reactant complex (RC) of the protolysis Ta(CH3)3(OH)Cl(g) + H2O(g) → Ta(CH3)3(OH)2(g) + HCl(g), S = 0
functional: ωB97X-D3(BJ)
entropy at 298 K and 1 bar relative to the separated reactants: -139.7 J/(mol K)
total Hirshfeld charge on the first reactant's atoms: -0.17 e

gas-phase Pt(acac)2···(CH3)3CNH2 reactant complex for protolysis to Pt((CH3)3CNH)(acac) + acetylacetone, singlet; Hacac: acetylacetone (enol), acac: acetylacetonate
functional: ωB97X-D3(BJ)
entropy at 298 K and 1 bar relative to the separated reactants: -169.5 J/(mol K)
total Hirshfeld charge on the first reactant's atoms: -0.20 e